Calculations on monoclinic Ga₃InMg₂ in C2/c, #15 with r2SCAN yield an unsigned quadrupole coupling constant (QCC) of In of 40.3 MHz and a max. NQR freq. (In) of 6.65 MHz.